DFT results

Co2MnSi(110) [Fm-3m]/LiBr(100) [Fm-3m] stack by r2SCAN+rVV10 with HSE06 band edges (remark: this method failed a lab check: a barrier's change between two metals on one substrate) → electron barrier 2.99 eV, hole barrier 3.14 eV
film of LaZn(110) [Pm-3m] on C(110) [Fd-3m] by r2SCAN+rVV10 → shortest distance across 2.11 Å
film of NaF(100) [Fm-3m] on CuAlS2(101) [I-42d] by r2SCAN+rVV10 → work of separation 0.582 J/m², shortest distance across 1.73 Å, interface dipole -2.47 eV
CaO2(001) [I4/mmm] on top of AuBr(001) [P42/ncm] by r2SCAN+rVV10 with HSE06 band edges → valence offset (film less substrate) -0.887 eV, conduction offset (film less substrate) 1.72 eV